DFT results

calcium iron oxide (Ca$_{4}$Fe$_{9}$O$_{17}$) (P1) | Meep, on r2SCAN+U with the gap of HSE06 | wire-grid polarizer extinction ratio at 248 nm 17.3 dB | pass-axis transmittance of the wire grid at 248 nm 56 %
ZrAl4C4 (P-3m1), (0001) surface | r2SCAN | workfunction 4.13 eV